Simulation summary

| Crystal | Method | Remark | Result |
|---|---|---|---|
| reaction CH₂* + O* → CH* + OH* on the Ru(101̄1) surface | harmonic transition-state theory on optB88-vdW//rev-vdW-DF2 | the same calculation in rev-vdW-DF2 missed its lab check on barriers | log₁₀(k1/s⁻¹), forward step, per site with θ = 1 for each adsorbed reactant, T = 200 °C 3.0; log₁₀(k1/s⁻¹), forward step, per site with θ = 1 for each adsorbed reactant, T = 300 °C 4.8; log₁₀(k1/s⁻¹), forward step, per site with θ = 1 for each adsorbed reactant, T = 400 °C 6.0; base-10 logarithm of the per-site reverse rate constant in s⁻¹ at 300 °C and unit coverages 2.2 |
| *CH₃CCCCH₃ → *CH₃CCCCH₂ + *H over Mo(110) | harmonic transition-state theory on RPBE//rev-vdW-DF2 | - | base-10 logarithm of the forward reaction rate constant in s⁻¹ at 200 °C 6.9; base-10 logarithm of the forward reaction rate constant in s⁻¹ at 300 °C 8.0; base-10 logarithm of the forward reaction rate constant in s⁻¹ at 400 °C 8.7; base-10 logarithm of the per-site reverse rate constant in s⁻¹ at 300 °C and unit coverages 6.9 |